Computed values

1. CaPd2Ge2 (I4/mmm), DFT-r2SCAN optimised crystal structure: r2SCAN+SOC mean Fermi velocity 6.74 ×10⁵ m/s
2. Pd5InP (P4/mmm), DFT-r2SCAN optimised crystal structure: r2SCAN mean Fermi velocity 7.10 ×10⁵ m/s
3. Mo3Ir (Pm-3n), DFT-r2SCAN optimised crystal structure: HSE06 (remark: the lattice has imaginary phonons at 295 K in one or more functionals) mean Fermi velocity 4.16 ×10⁵ m/s
4. Ca2SnGe2 (P4/mbm), DFT-r2SCAN optimised crystal structure: LAK mean Fermi velocity 6.91 ×10⁵ m/s
5. LuIr3B2 (P6/mmm), DFT-r2SCAN optimised crystal structure: LAK mean Fermi velocity 6.04 ×10⁵ m/s
6. CaBe2Ge2-type SrPt2As2, DFT-r2SCAN optimised crystal structure: r2SCAN+SOC mean Fermi velocity 5.00 ×10⁵ m/s
7. Zr5AlSn3 (P63/mcm), DFT-r2SCAN optimised crystal structure: HSE06 mean Fermi velocity 4.02 ×10⁵ m/s
8. Pd13Ga5 (C2/m), crystal structure from r²SCAN, cell edges b, c, a in order of increasing length: LAK mean Fermi velocity 6.32 ×10⁵ m/s
9. Y2Pd2In (P4/mbm), r2SCAN structure: LAK mean Fermi velocity 4.81 ×10⁵ m/s
10. LuNiBC (P4/nmm), DFT-r2SCAN optimised crystal structure: HSE06 mean Fermi velocity 7.32 ×10⁵ m/s
11. LaNiP (P63/mmc), DFT-r2SCAN optimised crystal structure: HSE06 mean Fermi velocity 4.21 ×10⁵ m/s
12. Rh3Se8 (R-3), r2SCAN structure: LAK mean Fermi velocity 4.13 ×10⁵ m/s